Simulation summary

trigonal ordered AlP0.25As0.25Sb0.5 in P3m1, trigonal, Ti-for-Al substitution (Ti_Al) (next to 1 As and 3 Sb), 1/36 substitution by r2SCAN => net μ_spin per cell 1 Bohr magnetons, largest on-site spin moment 0.871 Bohr magnetons
tetragonal Au4 La1 in I4/mmm, tetragonal by r2SCAN => calculated Eg 0.00 eV
monoclinic P1 Pd3 Pt1 in C2/m, monoclinic by r2SCAN => cell parameter a 7.810 Å, cell parameter along the b axis 7.866 Å, lattice constant c 5.307 Å, density 11.95 g cm⁻³, mean nearest-neighbour (NN) spacing 2.388 Å, lattice angle β of the conventional cell 111.7 °
orthorhombic Ba1 Cu2 Ga5 in Immm, orthorhombic by r2SCAN => enthalpy of formation -0.30 eV atom⁻¹
Hf5NbN6 in R32, neutral Nb-on-Hf antisite (site 2 of 2), 48-atom cell, from the pure elements by r2SCAN => E_f 1.38 eV
cubic Ag1 Br6 Fr2 Mo1 in Fm-3m, cubic by OFR2 => largest on-site spin moment 2.468 Bohr magnetons
monoclinic ordered In0.5Al0.5Sb in Pm, monoclinic by HSE06 => calculated largest energy gap near the Fermi level 1.207 eV, calculated energy gap between occupied and unoccupied states 1.207 eV
cubic Cu1 La1 Ru1 Y1 in F-43m, cubic by HSE06 => density of states N(E) averaged over approximately EF ± 0.2 eV 0.538 states/eV per atom, average Fermi velocity 5.628 10⁵ m/s
HfZrCS in P-3m1, Se substituting for S, 1 in 8 by r2SCAN => density of states N(E) averaged over approximately EF ± 0.4 eV 0.211 states/eV per atom
cubic In2 Ir1 (110) surface in Fm-3m, cubic, 11.2 Å thick film by v2-sregTM => vacuum work function 4.38 eV
trigonal Cs1 Mo1 O6 Te1 (11-20) surface in P312, trigonal, 10.7 Å thick film by PBEsol => surface formation energy 0.00 J m-2
monoclinic Hf2 Re1 S3 Se2 Te1 in Cm, monoclinic by LDA (remark: doubtful: it includes the strain energy of another functional's geometry) => enthalpy of formation -1.04 eV atom⁻¹
tetragonal Mo2 Pt1 Ti3 in P4/mmm, tetragonal, neutral interstitial H atom (H_i), 24-atom supercell, referenced to the pure elements by HSE06 (remark: doubtful: it includes the strain energy of another functional's geometry) => E_f -0.57 eV
In3Ga3AsSb5 in P3m1 by LDA => calculated energy gap between occupied and unoccupied states 0.000 eV
CaP3 in C2/m, (100) surface, 7.9 Å film by r2SCAN => E_vac − E_CBM 4.00 eV
triclinic Fe1 Pt2 Sn4 in P-1, triclinic, Ru-for-Fe substitution (Ru_Fe), 1/4 substitution by r2SCAN => density of states N(E) averaged over approximately EF ± 0.4 eV 0.388 states/eV per atom, spin polarization around the Fermi energy -4.70 %, net μ_spin per cell 2.523 Bohr magnetons, largest on-site spin moment 2.927 Bohr magnetons
orthorhombic ordered Cd0.5Zn0.5S in Pmn21, orthorhombic by r2SCAN => enthalpy of formation -0.89 eV atom⁻¹
InGa2P2Sb in Imm2 by SevenNet-0 (machine-learned potential) => bulk modulus 52 GPa
monoclinic C2 La1 Li1 O6 in C2/c, monoclinic, Cl-for-O substitution (Cl_O) (site 3 of 3), 1/24 substitution by PBEsol => net μ_spin per cell 1 Bohr magnetons, largest on-site spin moment 0.222 Bohr magnetons
tetragonal Nb1 Ru2 V1 (110) surface in P4/mmm, tetragonal, 6.2 Å thick film by r2SCAN => density of states N(E) averaged over approximately EF ± 0.2 eV 0.916 states/eV per atom
tetragonal Br2 Cl4 Rb2 Sn1 in I4/mmm, tetragonal by GW (G0W0 from PBEsol) => calculated Eg 4.24 eV
cubic Ir1 Sn2 in Fm-3m, cubic, Zr-for-Ir substitution (Zr_Ir), 1/8 substitution by HSE06 => density of states N(E) averaged over approximately EF ± 0.4 eV 0.331 states/eV per atom
monoclinic Ba2 Fe2 Li1 N3 in C2/c, monoclinic by HSE06 => largest on-site spin moment 2.760 Bohr magnetons
Nb2TeSe5 in Pm by HSE06+D3(BJ) (remark: doubtful: it includes the strain energy of another functional's geometry) => mixing energy relative to NbTe3 and NbSe3 in the P21/m structure 12.99 meV/atom